compound & space group & case & functional & result \\
\hline
Mn$_3$Ge (manganese germanide) & P6$_3$/mmc & (10-10) in-plane biaxial strain of +1.2% & DFT-PBE & mean atomic volume 12.2 Å³ per atom \\
Ba$_4$KSb$_3$O & I4/mcm & (010) in-plane biaxial strain of -1.5% & DFT-PBE & total energy per atom referenced to zero strain 2.720 meV atom⁻¹; mean in-plane stress σ$_∥$ (positive = tensile) -0.795 GPa \\
In2GaSb3 & C222 & - & PBE+D3 & mean atomic volume 33.8 Å³ per atom \\
ZnCdSeTe & Pmm2 & (100) in-plane biaxial strain of -0.8% & DFT-PBE & total energy per atom referenced to zero strain 1.125 meV atom⁻¹; mean in-plane stress σ$_∥$ (positive = tensile) -0.643 GPa \\